Simulation summary

ordered Ge2.5Sn0.5N4 (space group Pm, monoclinic), +1% biaxial strain in the (100) plane by DFT (r2SCAN) -> volume 13.1 Å³/atom
intermetallic Zr9Co7In14 (space group Fm-3m, cubic) by DFT-PBE -> volume 19.9 Å³/atom
MoZr2SiO8 (space group P-42m), at 7.5 GPa by DFT-PBEsol -> volume 10.0 Å³/atom
ordered W0.75Mo0.25S2 (space group P-6m2, hexagonal), at 3 GPa by PBE+D3(BJ) -> volume 16.6 Å³/atom
indium gallium nitride (InGa2N3) (space group Cm, monoclinic) by GFN1-xTB (tight binding) -> volume 14.2 Å³/atom
magnesium sulfide (MgS2) (space group R-3m, rhombohedral) by DFT-PBEsol -> volume 20.2 Å³/atom
intermetallic Na3Bi (space group Fm-3m, cubic), at 2 GPa by DFT (LDA) -> volume 24.0 Å³/atom
In4PAs2Sb (space group Amm2, orthorhombic) by MACE-MPA-0 (machine-learned potential) -> volume 30.4 Å³/atom
europium cobalt indium germanide (Eu7Co4InGe12) (space group P4/m, tetragonal) by PBE+U -> volume 20.9 Å³/atom
Sb2Sc5N7 (space group I-4m2, tetragonal) by DFT-PBEsol -> volume 15.3 Å³/atom
WMoN2 (space group P-6m2) by MACE-MPA-0 (machine-learned potential) -> volume 10.2 Å³/atom
Pd2Se3S (space group P21) by rev-vdW-DF2 -> volume 20.6 Å³/atom
ZrNbN2 (space group P-6m2) by PET-OMat-S (machine-learned potential) -> volume 11.5 Å³/atom
ordered Ge0.3125Si0.6875 (space group Pm, monoclinic), +2% biaxial strain in the (010) plane by PET-OMAD-S (machine-learned potential) -> volume 21.4 Å³/atom
zirconium silver copper silicide (Zr2AgCuSi4) (space group P-4m2, tetragonal) by DFT-PBEsol -> volume 15.8 Å³/atom
Zn3S2Se (space group C222, orthorhombic), -2.4% uniaxial strain along [010] by PET-MAD-S 1.6+D3(BJ) (machine-learned potential) -> volume 18.1 Å³/atom